{"compound": "K2CrS4", "space_group": "Pnma, orthorhombic", "method": "r2SCAN+rVV10", "atomic volume [Å3/atom]": 25.3}
{"compound": "Ba3MgFe2O9", "space_group": "P-3m1", "method": "r2SCAN+U", "atomic volume [Å3/atom]": 12.5}
{"compound": "Mn2Pd6B", "space_group": "P4/mmm, tetragonal", "method": "DFT (r2SCAN)", "atomic volume [Å3/atom]": 14.4}
{"compound": "Ca5Sb3O", "space_group": "I4/mcm, tetragonal", "method": "r2SCAN+rVV10", "atomic volume [Å3/atom]": 26.8}
{"compound": "RbYCo2Cl8", "space_group": "C2/m", "method": "r2SCAN+U+rVV10", "atomic volume [Å3/atom]": 28.4}
{"compound": "Zr6NiAl2", "space_group": "P-62m, hexagonal", "method": "DFT (r2SCAN)", "atomic volume [Å3/atom]": 20.3}
{"compound": "C18H12BrNO3", "space_group": "P1, triclinic", "method": "r2SCAN+rVV10", "atomic volume [Å3/atom]": 10.8}
{"compound": "Dy3Ni6Si2", "space_group": "Im-3m, cubic", "method": "DFT (r2SCAN)", "atomic volume [Å3/atom]": 15.0}